Computed values

alpha-aluminium oxide, hydrogen–carbon defect pair (Hᵢ–C_O), net spin 1 μB at charge -2 and 0 μB at charge -3 by DFT-HSE06 (remark: one charge is never the lowest (negative U); the pair isn't bound at some charges; such energies were too low in their lab check) -> vertical emission energy if radiative (electron capture at charge -2) 0.32 eV, vertical photoionization energy (electron release from charge -3) 4.99 eV, vertical emission energy if radiative (hole capture at charge -3) 3.12 eV, vertical photoionization energy (hole release from charge -2) 7.80 eV
reaction Ti(N(CH3)2)CpN* → Ti(N(CH3)2)(Cp)* + N* on N/Ti-terminated TiN(100) by r²SCAN+rVV10//rev-vdW-DF2 (remark: this method puts whole depositions too far uphill) -> reaction energy (each species adsorbed separately) 2.69 eV
addition of H₂O to aqueous [As(C₂H₄NO₂)(OH)₂] with loss of H⁺ to form [As(C₂H₄NO₂)(OH)₃]⁻, ligand, in any protonation state: glycinate by PBE0-D3(BJ)/SMD//B3LYP-D4 with no outer waters and a literature proton hydration energy (remark: the same calculation in ωB97M-V/SMD missed its lab check; the method's mean absolute error on like measurements is 4.1 log units) -> pKa at 25 °C 10.1
amorphous In-Ga oxide (In:Ga = 2:1), In atom (bonded to 6 O; 3.01 Å from the defect) at interstitial H (charge +1; as a hydroxyl; nearest metals Ga at 2.3 Å, In at 2.4 Å, Ga at 2.6 Å, In at 3.0 Å and In at 3.4 Å) by DFT-r2SCAN (remark: not checked against measurements; a learned potential made the glass; without the cell's charged background, about 0.2 eV higher per unit of positive charge; with the core hole its sign may differ) -> initial-state In 1s binding-energy shift (relative to its element's mean in the defect-free film) -0.37 eV, initial-state In 1s binding-energy shift (relative to the same atom without the defect) 0.09 eV
Ge [Fd-3m], Zn on Ge's site at the perfect screw dislocation, Burgers vector 1/2⟨110⟩, line along ⟨110⟩, core structure: glide set, reconstructed with a double period, one defect per 16.1 Å of line by DFT-r2SCAN -> distance from Zn to its nearest atom (at the core, charge -2) 2.41 Å, Löwdin charge of Zn (at the core, charge -2) 1.26 e, distance of its best site from the core's centre (charge -2) 4.1 Å, excess Voronoi volume of its best site in the clean core (charge -2) 1.6 %
hydroxylated monoclinic HfO₂(1̄11) surface (2.3 terminal OH/nm², 2.3 bridging OH/nm²), surface Hf atom (bonded to 6 O and H, and to C of the adsorbate; 1.8 Å below the adsorbate-free surface's top heavy atom) beside intact adsorbed AlHMe2, coverage 0.76 per nm² by PBEsol ΔSCF on r²SCAN+rVV10 geometries (remark: its lab check passed, but had no case like this; its calibration, in a metal, may not carry over; a bond of the surface opens; less sure for a transition metal in a compound) -> core-level Hf 4f7/2 binding energy (from the vacuum level of the adsorbate-free surface, calibrated to one measured line) 21.05 eV
InN(0001) surface with spectator H adatoms away from the reaction site, reaction Ga(CH3)3(g) + NH2* → NH(Ga(CH3)2)* + CH4(g) (exchange with a surface group; the two bonds swap partners) at a surface In atom, H on three top atoms in four, a neighbouring In bears H, 1.30 nm² cell by r²SCAN+rVV10 (remark: other bonds change too; the surface rearranged as it relaxed) -> Bader charge of the reacting N atom at the transition state -1.40 e, Bader charge of the reacting H atom at the transition state 0.37 e, Bader charge of the reacting Ga atom at the transition state 1.45 e, Bader charge of the reacting C atom at the transition state -0.44 e
(101̄0)-oriented AlN whose outermost Al atoms each carry one NH₂ and whose outermost N atoms each carry one H, O atom (in C2H3O2, which has no bond to the surface; bonded to C; accepting 3 H bonds from N; one of 2 alike) of reacted acetic acid (split into C2H3O2 (with no bond to the surface) and H (on N)), coverage 1.08 per nm² by HSE06 ΔSCF on r²SCAN+rVV10 geometries (remark: not checked against measurements; other products may be lower) -> core-level O 1s binding-energy shift (relative to O bonded to C in gaseous AcOH) -3.34 eV
Ru2Al3 [I4/mmm], randomly placed F atoms on Ru sites, 6.0 per 100 lattice sites, or 15% of the Ru sites by DFT-PBEsol (remark: many defects may have changed form on relaxing; not fully relaxed) -> density of states at the Fermi level 0.28 states/(eV atom)
a-InZnO (In:Zn = 1:1), O atom (bonded to 2 In and 2 Zn; 3.26 Å from the defect) at an O vacancy (charge +2; the missing O was bonded to 2 In and 2 Zn; nearest metals Zn at 2.1 Å, Zn at 2.2 Å, In at 2.3 Å, In at 2.8 Å and In at 3.3 Å) by DFT-r2SCAN (remark: such values missed their lab check; a learned potential made the glass) -> quadrupole coupling C_Q of ¹⁷O -2.78 MHz, field-gradient asymmetry η 0.73
monoclinic zirconium oxide [P2₁/c, monoclinic], vanadium substituting for zirconium, charge -2, spin 3/2, about C1 symmetry, nucleus: V with 6 O at 2.05 to 2.30 Å, part of the defect and with the most spin by r²SCAN on HSE06 geometries (remark: transition-metal guests' couplings missed their lab check; the orbital term is left out, and may be large) -> isotropic ⁵¹V hyperfine coupling a -116 MHz, axial ⁵¹V hyperfine coupling b (A∥ = a + 2b) 4.17 MHz
substitutionally doped 2H-WS₂ (P63/mmc, Se on S, site fraction 6.25%, N_Se = 2.3×10²¹ cm⁻³), bulk layered crystal, periodic array of neutral dopants, at the undoped r2SCAN+rVV10 lattice, no spin-orbit coupling by r²SCAN on r²SCAN+rVV10 geometries (remark: not checked against measurements) -> energy of the conduction valley at 0.25 of the way from K to H relative to the band edge (undoped host) 0.168 eV, change on doping in the energy of the conduction valley at 0.25 of the way from K to H relative to the band edge 0.065 eV
antipolar Hf₀.₅Zr₀.₅O₂ (orthorhombic, Pbca, No. 61) with site occupancies of 6.25% Y (cation) and 3.12% H (anion), stress-free, one quasi-random Hf15Zr15Y2O62H2 cell by r²SCAN+rVV10 -> effective coordination number of Y 6.9, mean bond length of Y 2.253 Å, effective coordination number of Hf 6.9, mean bond length of Hf 2.132 Å, effective coordination number of Zr 6.8, mean bond length of Zr 2.148 Å
a single W adatom at a B step (with a triangular microfacet) of Ir(111) by transition-state theory on RPBE with r²SCAN+rVV10's prefactor (remark: the same calculation in r2SCAN+rVV10 missed its lab check on barriers; the search for paths was incomplete; the adatom is metastable, as it's lower once it enters or rearranges the surface; a saddle lies slightly off the traced path) -> rate per path of descending the step by a hop (25 °C) 350 s⁻¹, rate per path of descending the step by a hop (100 °C) 33000 s⁻¹, rate per path of descending the step by a hop (250 °C) 6e+06 s⁻¹, rate per path of descending the step by a hop (400 °C) 1.1e+08 s⁻¹
S diffusion into the Si-terminated PtSi(011) surface, axes b < a < c, 1.3 S atoms/nm², from its most stable site up to 2.37 Å deep to that 2.37 to 4.73 Å deep by rev-vdW-DF2 (remark: not checked against measurements; a host atom moved far off its site; metastable, as a structure with a displaced host atom lies lower; the saddle leads to a state with a displaced host atom; not the effective barrier, as the route passes a lower minimum that would trap the atom) -> energy of the saddle point relative to the starting site (without zero-point energy) 0.96 eV
clean bixbyite In₂O₃(111), ligand transfer O* + POCl3 → O-POCl2* + Cl*, which hands Cl to a top In atom (originally bonded to 5 O), 1.78 nm² cell by ωB97M-V//r²SCAN+rVV10 (remark: not checked against measurements; the ligand ends on another atom) -> reaction energy (from the separated reactants to the product) -3.33 eV, reaction energy (from the separated reactants to the product, at the best site found) -3.65 eV